Calculated properties

formula, space group, system, theory, median phonon MFP for thermal transport [nm], median phonon group velocity (heat-carrying modes) [km s⁻¹], median τ_ph (heat carriers) [ps]
hafnium zirconium sulfide HfZrS4, No. 12, T = 300 K, r²SCAN+rVV10, 75, 3.2, 25
NaLa2IrO6, P21/c, at 300 K, r²SCAN, 28, 2.5, 11
rubidium thallium palladium oxide Rb2Tl2PdO6, No. 12, T = 600 K, r²SCAN, 10, 2.2, 4.4
zinc tin selenide Zn2SnSe4, No. 121, T = 300 K, r²SCAN+rVV10, 73, 1.9, 37
α-dysprosium sesquisulfide, -, T = 300 K, r²SCAN, 26, 2.3, 11
Ga3AgAs2Se2, No. 115, T = 300 K, r²SCAN, 13, 1.7, 7.7
monoclinic fergusonite-type holmium orthoniobate, -, T = 300 K, r²SCAN, 20, 2.9, 5.8
scandium germanide Sc5Ge3, No. 193, T = 300 K, r²SCAN, 38, 3.4, 10
AcHICl, R3m, at 600 K, r²SCAN+rVV10, 19, 1.9, 8.2
Ba2YF7, P21/c, at 300 K, r²SCAN, 18, 2.3, 5.5
double perovskite CaSr2TeO6, -, T = 600 K, r²SCAN, 13, 3.2, 4.0
silver phosphide AgP15, No. 2, T = 600 K, r²SCAN+rVV10, 9.1, 2.7, 2.9
Ag2CaP4O12, No. 125, T = 300 K, r²SCAN, 4.1, 1.9, 2.4
scandium chromium vanadium oxide Sc2CrVO6, No. 146, T = 300 K, r²SCAN+U, 40, 4.1, 8.0
barium iron platinum oxide Ba3Fe2PtO9, No. 186, T = 300 K, r²SCAN+U, 16, 2.7, 5.8
barium gold oxide Ba5Au2O8, No. 139, T = 300 K, r²SCAN, 8.9, 2.0, 5.0
Cd2ZnSe2S, Cmc21, at 300 K, r²SCAN+rVV10, 180, 1.7, 87
MgPtTeO6, P42nm, at 600 K, r²SCAN, 49, 3.6, 11
MgGaN, P4/nmm, at 600 K, r²SCAN, 6.1, 3.2, 2.0
Al4CdP4Se, No. 160, T = 600 K, r²SCAN, 19, 3.1, 6.0
HfSrGeO5, No. 15, T = 300 K, r²SCAN, 6.3, 2.3, 2.8
VFeSbO6, No. 102, T = 300 K, r²SCAN+U, 51, 4.0, 9.0
V4O7F5, No. 1, T = 600 K, r²SCAN+U, 2.3, 3.0, 0.86
copper gallium aluminum telluride Cu2GaAlTe4, No. 121, T = 600 K, r²SCAN+rVV10, 93, 2.0, 44